Task: estimate the r2SCAN ΔSCF result for the complex formed by an Al dopant on a Ga site and a Li dopant on a Zn site (AlGa–LiZn) in InGaZnO$_{4}$ (indium gallium zinc oxide) (space group P2/m) (Ga and Zn ordered in rows, charge -1, atom: O with 1 Ga at 1.85 Å, 1 Zn at 1.95 Å, 1 Al at 1.98 Å and 1 Li at 1.99 Å, 2.0 Å from the defect) (remark: such values missed their lab check).
Answer: core-level O 1s binding-energy shift (relative to the same site in the perfect crystal) -0.62 eV, core-level O 1s binding-energy shift (relative to the mean over O's sites in the perfect crystal) -0.55 eV, initial-state part of the O 1s shift (relative to the same site in the perfect crystal) -0.90 eV and final-state (screening) part of the O 1s shift (relative to the same site in the perfect crystal) 0.28 eV

Q: What does transition-state theory on optB88-vdW//r2SCAN+rVV10 give for MoOCl4 adsorbed on a full inhibitor layer of bis(dimethylamino)dimethylsilane (bound by SiMe2(NMe2)2 + H* → SiC4H12N* + C2H7N; 2.1 per nm²) on non-crystalline SiO$_{2}$ with 4.1 surface OH groups per square nanometer (surface cell area 1.45 nm²) (remark: not checked against measurements; one patch of a glass that a learned potential made; the adsorbed precursor is ionized, so this holds only at about one per cell; the slab has a lower form; with estimated vibrations)?
A: The Arrhenius activation energy of molecular desorption (400 °C) is 0.91 eV, the log10 of the rate constant of molecular desorption in s⁻¹ (250 °C) is 7.7, the log10 of the rate constant of molecular desorption in s⁻¹ (400 °C) is 9.7 and the log10 of the rate constant of molecular desorption in s⁻¹ (550 °C) is 11.0.

Task: estimate the ωB97M-V/C-PCM//B3LYP-D4 result for the aqueous cleavage of the Si-H bond of Si(OSiH3)3-H (a cluster model of silicon's native oxide) by OH⁻ with N(CH3)4⁺ (associative route in 1 M pre-associated etchant with 3 extra explicit solvent waters) (remark: this method missed its lab check).
Answer: Gibbs energy of the reactant complex relative to the separated reactants (25 °C) 37.6 kJ/mol, Gibbs energy of the first transition state relative to the separated reactants (Si-O forms, 25 °C) 38.9 kJ/mol, Gibbs energy of the first intermediate relative to the separated reactants (adduct, 25 °C) -14.6 kJ/mol, Gibbs energy of the second transition state relative to the separated reactants (Si-H breaks, 25 °C) 43.3 kJ/mol, Gibbs energy of the second intermediate relative to the separated reactants (with the bond broken and a new group on the center, 25 °C) 8.1 kJ/mol and Gibbs energy of the third transition state relative to the separated reactants (H transfer, 25 °C) 23.4 kJ/mol

Q: What does DFT-PBEsol give for a Ga dopant on a Mg site (GaMg) in periclase (magnesia) (charge state +1)?
A: The distance from Ga to O (the 6 nearest O) is 2.03 Å and the stretching force constant between Ga and O (the 6 nearest O) is 2.1 eV/Å².